We ran r²SCAN on HSE06 geometries on a H interstitial defect adjacent to La at the Hf position in monoclinic HfO$_2$ (charge +1, spin 1/2, about C1 symmetry, nucleus: Hf with 7 O at 2.02 to 2.47 Å, 2.05 Å from the atom with the most spin) (remark: the isotropic part lacks core polarization) and found that its A$_{iso}$(¹⁷⁷Hf) is -18.9 MHz and its axial part (A∥ − A$_{iso}$)/2 of the ¹⁷⁷Hf hyperfine tensor is -0.84 MHz.